{"formula": "Sr2CdS3", "sg": "Immm, #71", "xc": "TM", "remark": "doubtful", "hole effective mass (harmonic mean over directions) [mₑ]": 0.690}
{"formula": "Li2KInCl6", "sg": "R-3, #148", "xc": "GGA-PBEsol", "remark": "doubtful", "hole effective mass (harmonic mean over directions) [mₑ]": 1.579}
{"formula": "LuInTa2O8", "sg": "Cm, #8", "xc": "LDA", "hole effective mass (harmonic mean over directions) [mₑ]": 4.286}
{"formula": "BaAs2Sb", "sg": "C2/m, #12", "xc": "r²SCAN", "hole effective mass (harmonic mean over directions) [mₑ]": 0.872, "Voigt–Reuss–Hill shear modulus [GPa]": 17.55, "Hill-averaged Young's modulus [GPa]": 45.11, "Hill-averaged Poisson ratio": 0.285, "polycrystalline longitudinal sound velocity [km s⁻¹]": 3.268}